Calculated properties

crystal	symmetry	system	functional	result
In2N3Zr5	R-3m	-	anisotropic Eliashberg theory in r2SCAN	anisotropic Eliashberg Tc (r2SCAN) 1.8 K
elemental boron	Pnnm	-	a photodiode's simulation (drift-diffusion, with HSE06's gap and AMSET on r2SCAN's bands)	bandwidth-efficiency product 0.00 GHz; quantum efficiency η at λ = 580 nm 0.00 %
BrTeY	Pmmn	-	Boltzmann equation in r2SCAN+rVV10	relative coherence contribution to the lattice thermal conductivity at room temperature (dispersion-corrected r2SCAN) 1.78 %; lattice thermal conductivity anisotropy ratio κ_max/κ_min at room temperature (BTE, r2SCAN) 6.75; lattice thermal conductivity along the least conductive direction at room temperature (BTE, r2SCAN) 0.89 W/mK; mean phonon Γ/ω (r2SCAN+vdW, 300 K) 1.8 %; average κL at room temperature (BTE, r2SCAN) 4.10 W/mK
(102) Ag2SiTe4Zn surface	I-42m	-	r2SCAN+rVV10	ionization potential 5.3 eV
Al5Co2Ta	I4/mmm	-	r2SCAN meta-GGA	r2SCAN square-wire resistivity ρ (w = 8 nm, T = 300 K) 53.7 micro-ohm cm
Fe7O20P4	P-1	-	r2SCAN+U	volumetric mass density 3.93 g/cm^3; E_hull (compound itself excluded from the hull) 16 meV/atom
Ag2CdS4Si	Pc	-	r2SCAN+rVV10	modulus of elasticity in shear 15 GPa; Young modulus 41 GPa
AlCuS4Zn2	I-42m	temperature: 300, carriers: electrons, doping: 19	AMSET in r2SCAN	AMSET electron drift mobility at room temperature 291 cm²/(V s); n-type Seebeck coefficient S (10¹⁹ cm⁻³, 300 K, AMSET) -132 uV/K; AMSET-calculated power factor (PF) at room temperature, maximised over electron concentration 5.5 μW/(cm K²)
ZnBeSi2N4	Pc	-	r2SCAN meta-GGA	modulus of elasticity in shear 150 GPa; Young modulus 368 GPa
half-Heusler CoSbV	-	-	r2SCAN meta-GGA	minimum plasma energy ħω_p over all directions 1.90 eV; largest principal value of the plasma frequency tensor 1.90 eV; plasma frequency for light polarized along a 1.90 eV; b-axis plasma energy ħω_p 1.90 eV; plasma frequency for light polarized along c 1.90 eV; r.m.s. velocity on the Fermi surface 1.50 10⁵ m/s
In2SSn	I-42d	-	HSE06+D3	E_form -0.2 eV per atom
(001) Al3Fe4 surface	I4/mmm	-	r2SCAN meta-GGA	surface energy 1.3 J m⁻²